DFT results

CdPrCsTe3 (Cmcm, No. 63) by r2SCAN+rVV10 and r2SCAN => averaged LO-phonon energy ELO 17 meV